First-principles data

| Formula | Symmetry | Case | Theory | Remark | Solution energy (Nb-rich, Zr from bulk Zr) [eV] | Solution energy (N-rich, Zr from bulk Zr) [eV] |
|---|---|---|---|---|---|---|
| niobium(III) nitride | P-6m2, No. 187 | Zr(Nb) center, chemical-potential range limited by precipitation of the pure elements or by vacancies forming spontaneously, without other compounds as competing phases | RPBE on r²SCAN geometries | not checked against measurements | -0.29 | -2.20 |